Simulation summary

crystal; system; functional; remark; result
breaking of the Ga-P bond in a cluster model of GaP, GaCl2(H2O)-PH2, on reaction with HF in the aqueous phase; microsolvated by 3 extra waters, 1 mol/L etchant, metal binds the entering ligand first; r2SCAN-D4/SMD//B3LYP-D4; "this method missed its lab check; in ωB97M-V/SMD it lies below a neighboring minimum, so is no barrier from that side; includes the metal's uptake of water; the metal may hold too few waters"; Gibbs free energy of TS3 (Ga-P bond cleavage) relative to the separated reactants at 25 °C -9.5 kJ/mol
solid Al(OtBu)3(C2H7N) (C2H7N has SMILES CNC); molecular crystal, P21/c, Z = 4 per primitive cell, hypothetical packing taken from the Ga analogue, ordered model of a disordered structure; PBE0-D4//rev-vdW-DF2; the same calculation in rev-vdW-DF2 missed its lab check on differences between like compounds; "ΔE_sub (static, no vibrations) 101.9 kJ/mol; ΔH_sub(298 K) estimated as ΔE_static − 2RT 96.9 kJ/mol; D4 London dispersion contribution to the sublimation energy (no vibrations) 105.1 kJ/mol"
H2S on the bare (111) surface of bixbyite In2O3; molecular adsorbate, areal density 0.56 nm⁻²; HSE06-D3//r2SCAN+rVV10; "not checked against measurements; at best metastable, as a reacted form is lower in r2SCAN+rVV10"; adsorption energy (negative if bound) -0.72 eV
Pca2₁ ZrO2 with In on 6.25% and Ta on 6.25% of the cation sites; zero stress, one Zr28In2Ta2O64 SQS supercell, coherent switching path through the t-phase; PBEsol; not checked against measurements; "ΔEsw (switching barrier) 41.7 meV per formula unit; energy difference between the reversed and initial states at fixed dopant positions -1.3 meV per formula unit; Ps along c (ΔP/2) 54.0 μC cm⁻²"